orthorhombic CsCoO2 (cesium cobalt oxide) (Cmce, no. 64); r²SCAN; magnetization M: 0.00 Bohr magnetons per atom
rhombohedral ordered AlP0.5As0.5 (R3m, no. 160), at 1.5 GPa; GGA-PBE; min. optical phonon freq. at Γ (imag. as negative): 87.70 1/cm; relative permittivity ε_r (electronic contribution, averaged over directions): 8.718